DFT results

HfNi4Zn (F-43m) / PBEsol+DMFT / maximum long-time d-shell magnetic moment in the paramagnetic phase: 0.069 Bohr magnetons / maximum instantaneous local moment of a d shell: 1.004 Bohr magnetons / m*/m_band: 1.374